DFT results

crystal & symmetry & case & method & remark & result \\
\hline
substitutional N on the O site in amorphous In-Zn-O (In:Zn = 2:1) & - & on a fourfold O site with Zn (1.94, 2.03 Å) and In (2.19, 2.20 Å) neighbors in the pristine host, Fermi energy at the conduction band edge, with respect to ½N2 and ½O2 & HISS & a learned potential made the glass; not checked against measurements, and a related check on crystals missed; one site in one model & charged-state formation energy (q = +1) 6.01 eV; charged-state formation energy (q = -1) 4.07 eV \\
cyclo[CH2CH2CH2CHCH] adsorbed on Si/Ti-terminated C54-TiSi2(131) (axes a < b < c) & - & - & rev-vdW-DF2 & this method missed its lab check & binding energy to the surface (negative if bound) -1.27 eV; ΔEf [CH4(g)/H2(g) reference] 3.54 eV \\
amorphous InGaZnO_x (In/Ga/Zn molar ratio 2/1/2) & - & Zn atom (bonded to 4 O and 1 H; to 4 O without the defect; 1.80 Å from the defect) at interstitial H (charge -1; as H on metal; nearest metals In at 1.8 Å, Zn at 1.8 Å, In at 3.0 Å, Zn at 3.1 Å and Zn at 3.2 Å) & HSE06 on r²SCAN geometries & such values missed their lab check; a learned potential made the glass; usually not the lowest form at this charge & ⁶⁷Zn C_Q -15.8 MHz \\
aqueous Si(OH)F2-OSiH3 + OH⁻ reaction (Si–O cleavage, SiO2 cluster model) & - & with 3 extra explicit water molecules and 1 M etchant, via an associative route other than the lowest route identified & PBE0-D3(BJ)/SMD//B3LYP-D4 & this method missed its lab check & maximum Gibbs energy rise from the reactants or any minimum to a later transition state at 25 °C 57.9 kJ/mol \\
gas-phase reaction CoHF → Co + HF & - & - & transition-state theory on r²SCAN-D4//PBE0-D3(BJ) & not checked against measurements & log10 of the first-order rate coefficient at the high-pressure limit, in s⁻¹, at 200 °C -7.5; log10 of the first-order rate coefficient at the high-pressure limit, in s⁻¹, at 300 °C -3.7; log10 of the first-order rate coefficient at the high-pressure limit, in s⁻¹, at 400 °C -1.1 \\
clean TiN(100) & - & C atom (in C3H5O2; bonded to 2 H and 2 C) of reacted EtCOOH (split into C3H5O2 (on Ti) and H (on Ti)), areal coverage of 0.86 per square nanometer & RPBE ΔSCF on r²SCAN+rVV10 geometries & not checked against measurements; other products may be lower; the hole is probably overscreened in this small cell; a charge-transfer final state, so the main line may lie higher & core-level C 1s binding-energy shift (relative to C bonded to 2 H and 2 C in gaseous EtCOOH, after adding the adsorbate-free surface's work function) -2.59 eV \\
Si-O bond breaking (silylated oxide or low-k film cluster: SiF3-OSi(CH3)3, etching species: HF2⁻, solvent: water) & - & 3 added explicit waters, c(etchant) = 1 mol/L, along the associative path & ωB97M-V/SMD//B3LYP-D4 & this method missed its lab check; no saddle was found, so a constrained structure stands in for it & electronic energy of the Si–F bond-forming first transition state with respect to the separated reactants -31.0 kJ/mol \\
a-Al2O3 with OH coverage of 7.2 nm⁻² & - & surface Al atom (bonded to 5 O, and to N of the adsorbate; 1.9 Å below the adsorbate-free surface's top heavy atom) beside intact adsorbed NH3, areal coverage of 0.90 per square nanometer & r²SCAN ΔSCF on r²SCAN+rVV10 geometries & one small patch, and a learned potential made the glass; the surface is metastable, as it has a lower form; its calibration, in a metal, may not carry over & EB(Al 2p3/2) (adsorbate-free surface E_vac = 0, calibrated to one experimental line) 79.84 eV \\
OH-covered wurtzite CoO(0001) (5.7 bridging OH/nm²) as a model for the native oxide on Co & - & reaction O-H* + HfCl4 → O-HfCl3* + HCl at a full inhibitor layer of aniline (bound by aniline + OH* → C6H6N* + H2O; 3.6 per nm²), less one molecule per cell,, A = 1.40 nm², P = 10 Pa & transition-state theory on rev-vdW-DF2//r²SCAN+rVV10 & not checked against measurements; from a constrained structure, not a true saddle; the true top may be higher; this method nearly closes the oxide's gap; with estimated vibrations & log10 of the net turnover frequency in s⁻¹ at 150 °C, neglecting competing reactions 2.8; log10 of the net turnover frequency in s⁻¹ at 250 °C, neglecting competing reactions 4.0; log10 of the net turnover frequency in s⁻¹ at 350 °C, neglecting competing reactions 4.1 \\
4H-silicon carbide & P63mc & Zr-for-Si substitution (Zr_Si), 4H polytype, charge 0, on the Si site with 4 C at 1.88 to 1.89 Å, atom: C with 3 Si at 1.84 to 1.85 Å and 1 Zr at 2.11 Å, 2.1 Å from the defect & PBEsol ΔSCF on r²SCAN geometries & such values missed their lab check & C 1s binding energy shift with respect to the corresponding site in the pristine bulk -0.62 eV; C 1s XPS chemical shift vs. the mean of all carbon sites in the defect-free crystal -0.64 eV \\
clean Mo(110) single-crystal surface & - & ordered monolayer of the thiol C12H10S (R-SH → RS* + ½ H2, R = biphenyl-4-yl), surface density 3.58 molecules per nm², 1 in each cell & optB88-vdW on rev-vdW-DF2 geometries & this kind of calculation missed its lab check; such changes were mostly too negative; noisy by about 0.05 eV & ΔΦ -1.18 eV \\
pair of neutral Si and Hf atoms in vacuum & - & lowest state identified, atoms colliding head-on, vs. initial relative kinetic energy & scalar-relativistic r²SCAN & not checked against measurements & closest-approach distance at 300 eV 0.790 Å; closest-approach distance at 1000 eV 0.558 Å; closest-approach distance at 3000 eV 0.3893 Å \\
a free-standing (111) film of 5 cation layers cut from polar orthorhombic (Pca21) Hf0.5Zr0.5O2 & - & polar axis c, Hf and Zr in alternate planes, with 1 HCl taken up on each face per 45 Å² cell & r²SCAN+rVV10 & not checked against measurements & average M–O_4c bond length on the positive polar face 2.17 Å; average Bader charge of O_4c on the P+ surface -1.34 e; mean bond distance to the cations for 2-coordinate OH on the positively polarised face 2.18 Å; average Bader charge of OH coordinated to 2 cations on the positively polarized surface -0.72 e \\
OH-terminated α-cristobalite SiO2(101) with 4.9 single Si-OH groups per nm² & - & band of the O-H stretch of OH bonded to Hf and Si (one mode per cell) at the reacting site after the step O-HfCl3* + NH3 → O-HfCl2(NH2)* + HCl (earlier: HfCl4 binds at O-H and loses Cl as HCl), 1.6 nm² surface cell & rev-vdW-DF2 & the product may have lower forms & d_avg of the bonds involved in the stretching mode 0.982 Å \\
hydrogen-passivated silicon (001) surface with 2×1 periodicity & - & reaction H* + H* → H2(g) (recombinative desorption) at facing atoms of two dimer rows (Ge-H and Ge-H), 2.36 nm² supercell & r²SCAN+rVV10 & - & d(H–H) at the TS (bond formed) 1.03 Å; TS bond length of the shorter of the two Ge–H bonds that are cleaved 1.95 Å; R(Ge-H) in the transition-state geometry, longer of the two bonds broken 1.95 Å; minimum possible magnitude of the imaginary frequency at the saddle point 866 cm⁻¹ \\
cubic Nb3Al2C & P4132 & structure optimized with r2SCAN & r²SCAN + SOC + Boltzmann transport with a constant mean free path & not checked against measurements & transverse orbital magnetoresistance Δρ/ρ at Bλ = 100 T nm (averaged over three axes) 4.2 %; transverse orbital magnetoresistance Δρ/ρ at Bλ = 1000 T nm (averaged over three axes) 150 %; orbital Δρ∥/ρ0 averaged over three axes at Bℓ = 100 T·nm 1.5 %; orbital Δρ∥/ρ0 averaged over three axes at Bℓ = 1000 T·nm 24 % \\
Si(100)-(2×1):H,OH with one of each on every dimer and all OH along the same edge of the row & - & N atom (in a molecule with no bond to the surface; bonded to 2 C and Si; accepting an H bond from O) of intact adsorbed SiMe3(NMe2), areal coverage of 0.85 per square nanometer & r²SCAN ΔSCF on r²SCAN+rVV10 geometries & its lab check passed, but had no case like this & EB(N 1s) (adsorbate-free surface E_vac = 0, calibrated to one experimental line) 403.59 eV \\
orthorhombic Ni5Al3 & Cmmm & interstitial Ni (Ni_i), near-⟨001⟩ Ni-Ni dumbbell on the Ni sublattice, a axis shorter than b & r²SCAN + dilute-defect thermodynamics with r²SCAN vibrations & not checked against measurements & log₁₀ of the thermal-equilibrium defect concentration per lattice site at 400 °C at exact stoichiometry -26.9; log10 ceq (per lattice site) at 400 °C, Al-rich by 0.2 at.% -27.4; log10 ceq (per lattice site) at 400 °C, Ni-rich by 0.2 at.% -26.4 \\
Ni vacancy on Al-terminated D513 Ni2Al3(10-10) & - & lowest-energy termination, no surface reconstruction & DFT-r2SCAN & this method missed its lab check on pure metals' adatoms; its lowest form is Al vacancy plus Al on Ni's site; a lower path may exist & migration barrier along [010] 2.35 eV; diffusion activation energy Q = E_f + Em along [010], stoichiometric crystal at 300 °C 2.64 eV; energy difference ΔE (saddle point minus unreconstructed defect) for the [010] migration path 2.27 eV; migration barrier across [010] 2.69 eV; Ea of diffusion ⊥ [010], formation energy included, stoichiometric crystal at 300 °C 2.98 eV; energy of the saddle point for diffusion perpendicular to [010] with respect to the unreconstructed defect 2.61 eV \\
Si-O bond breaking on silicon (modeled by the cluster SiH2(SiH3)-OH) by an aqueous H3PO4 etchant & - & 3 added explicit waters, c(etchant) = 1 mol/L, along the associative path & r²SCAN-D4/SMD//B3LYP-D4 & this method missed its lab check; no saddle was found, so a constrained structure stands in for it & G(TS2) − G(separated reactants) for the Si–O bond-breaking step at 25 °C 34.9 kJ/mol \\
a free-standing (110) film of 3 cation layers cut from polar orthorhombic (Pca21) HfO2 & - & polar axis c, bare & one-shot HSE06 on r²SCAN+rVV10 orbitals and geometries & this method missed its lab check; it may have no barrier to the lower form; only metastable; the k-mesh can miss a band edge & ionisation energy from the bulk band edge (mean of both faces) 6.70 eV \\
gallium arsenide & - & F-for-As substitution (F_As), neutral, off-site F, vacancy–interstitial-like, defect concentration 1×10²⁰ cm⁻³ & r²SCAN + T-matrix and Boltzmann transport & this method missed its lab check & κ_lat at room temperature with boundary scattering (L = 20 nm) 4.87 W/m-K; κ_lat at room temperature with boundary scattering (L = 100 nm) 8.40 W/m-K; κ_lat at room temperature with boundary scattering (L = 1000 nm) 13.4 W/m-K \\
amorphous InGaZnO_x (In/Ga/Zn molar ratio 2/3/1) & - & O atom (bonded to 1 In and 2 Ga; 3.45 Å from the defect) at an O vacancy (charge +2; the missing O was bonded to 1 In, 1 Ga and 1 Zn; nearest metals In at 2.8 Å, Zn at 2.9 Å, Ga at 3.1 Å, In at 3.3 Å and Ga at 3.5 Å) & HSE06 on r²SCAN geometries & such values missed their lab check; a learned potential made the glass; includes a lasting rearrangement of the glass & oxygen-17 quadrupolar coupling C_Q 5.96 MHz \\
Pt(111) without adsorbates & - & one impact of a neutral 6.8 eV Xe atom, incident angle 30° (0° = normal), undeflected path 1.73 Å from one Pt and 1.21 Å from a second, both in the topmost layer, sample at 0 K & r²SCAN molecular dynamics & one trajectory, not a mean & largest depth attained by Xe along the inward normal from the uppermost host atom (negative above it) -1.61 Å; minimum over time of the distance from the projectile to the nearest Pt atom 2.22 Å; highest recoil energy among the slab's platinum atoms 1.44 eV \\